Simulation summary

DFT (r2SCAN) run on LaBa2AsO6 (space group C2/m, no. 12) finished: ΔE_f = -2.77 eV/atom
DFT (PBEsol) run on Ra2SrS3 (space group Immm) finished: ΔE_f = -2.03 eV/atom
r2SCAN+SOC run on PtIrW2 (space group Cmmm, no. 65) finished: ΔE_f = -0.22 eV/atom
hybrid DFT (HSE06) run on CoRhYP2 (space group I-4m2, no. 119) (remark: not the ground state) finished: ΔE_f = -1.20 eV/atom
DFT (r2SCAN) run on Li5BrI4 (space group I4/mmm, no. 139) finished: ΔE_f = -1.55 eV/atom
PET-OMAD-S+D3(BJ) (machine-learned potential) run on MgHgGe2As3P (space group P1) finished: ΔE_f = -0.07 eV/atom
DFT (r2SCAN) run on InLaTe2 (space group R3m, no. 160) finished: ΔE_f = -1.22 eV/atom
PET-MAD-S 1.6 (machine-learned potential) run on MoP (space group P-6m2) finished: ΔE_f = -0.70 eV/atom
DFT (LDA) run on Pb3Sn2SeTe4 (space group R3m, no. 160) (remark: doubtful: it includes the strain energy of another functional's geometry) finished: ΔE_f = -0.35 eV/atom
DFT (r2SCAN) run on AgGeP (space group R3m) finished: ΔE_f = 0.00 eV/atom
DFT (PBEsol) run on TaRu2Si (space group P4/mmm) finished: ΔE_f = -0.55 eV/atom
DFT (PBEsol) run on InCdSbS (space group R3m, no. 160) finished: ΔE_f = -0.29 eV/atom
optB86b-vdW run on IrRu2CoSc2 (space group C2/m, no. 12) (remark: doubtful: it includes the strain energy of another functional's geometry) finished: ΔE_f = -0.49 eV/atom
DFT (PBEsol) run on Hg2Ge2Bi3As (space group C2) finished: ΔE_f = 0.15 eV/atom
hybrid DFT (HSE06) run on WZn2CuAs4 (space group I-42m, no. 121) finished: ΔE_f = 0.18 eV/atom
AM05 run on CdAg2GeS2Te2 (space group C2, no. 5) (remark: doubtful: it includes the strain energy of another functional's geometry) finished: ΔE_f = -0.18 eV/atom